1. V_Si near the SiO2/4H-SiC(1-100) interface, 2.1 Å into the 4H-SiC from interface 2, at a site bonded to 4 C: HSE06 hybrid DFT (remark: one site in one model; the defect moves or rebonds away from this site; includes a wider rearrangement of the stack; this method missed its lab check; includes rebonding) total mass-weighted displacement, 0/-2 15.7 amu^½ Å
2. ordered Hf0.5Zr0.5O2 (No. 7), Fe_Hf defect, net spin 5 μB at charge +1 and 6 μB at charge 0: r2SCAN meta-GGA (remark: the same atoms are lower as another defect; the spin is unsure) offset ΔQ of the potential energy curve minima for charge states +1 and 0 2.76 amu^½ Å, maximum displacement of any atom between the q = +1 and q = 0 geometries 0.22 Å
3. low quartz (silicon dioxide), H_i–Vac_Si pair, net spin 1 μB at charge 0 and 0 μB at charge -1, in a metastable form at charge 0 and -1: DD-r2SCAN offset ΔQ of the potential energy curve minima for charge states 0 and -1 3.10 amu^½ Å, maximum displacement of any atom between the q = 0 and q = -1 geometries 0.41 Å
4. β-trisilicon tetranitride (No. 176), P_Si–P_Si pair, net spin 0 μB at charge +2 and 1 μB at charge +1: HISS (remark: one charge is never the lowest (negative U); the pair isn't bound at some charges) offset ΔQ of the potential energy curve minima for charge states +2 and +1 2.46 amu^½ Å, maximum displacement of any atom between the q = +2 and q = +1 geometries 0.34 Å
5. zinc-blende GaAs (F-43m), As on Ga's site next to a vacancy of Ga, net spin 2 μB at charge +1 and 1 μB at charge 0: r2SCAN meta-GGA (remark: the same atoms are lower as another defect; the spin is unsure; depends on the cell's size) offset ΔQ of the potential energy curve minima for charge states +1 and 0 2.19 amu^½ Å, maximum displacement of any atom between the q = +1 and q = 0 geometries 0.10 Å
6. B1 magnesia, Tc_Mg defect, net spin 1 μB at charge 0 and 0 μB at charge -1: HSE06 hybrid DFT offset ΔQ of the potential energy curve minima for charge states 0 and -1 1.13 amu^½ Å, maximum displacement of any atom between the q = 0 and q = -1 geometries 0.09 Å
7. rutile stannic oxide (No. 136), S_O defect, net spin 1 μB at charge +5 and 0 μB at charge +4: DD-r2SCAN (remark: one charge is never the lowest (negative U); the same atoms are lower as another defect; it has rearranged away from the named sites; an unsure charge correction) offset ΔQ of the potential energy curve minima for charge states +5 and +4 7.49 amu^½ Å, maximum displacement of any atom between the q = +5 and q = +4 geometries 0.57 Å
8. extra oxygen atom in an interstitial position near the Al2O3/SiC(0001) boundary (4H polytype), 0.4 Å into the amorphous Al2O3 from interface 2, the C face, (000-1), of 4H-SiC against Al2O3, bonded to 3 Si at charge +2, bonded to 2 Al + 1 C at charge -2: HSE06 hybrid DFT (remark: one site in one model; a metastable level; includes a wider rearrangement of the stack; the defect moves or rebonds away from this site; its depth differs with its charge; this method missed its lab check; includes rebonding) total mass-weighted displacement, +1/0 19.2 amu^½ Å